compound, symmetry, system, method, remark, defect formation energy E^f for a mid-gap Fermi level [eV]
In3AsSe3, Cm, "As vacancy, in the growth that favours it most", r2SCAN+rVV10 with HSE06 band edges, further charges may be stable, 1.80
Ag3TaS4, P-43m, "Ni on Ta's site, in the growth that favours it most", r2SCAN+rVV10 with HSE06 band edges, further charges may be stable, 2.44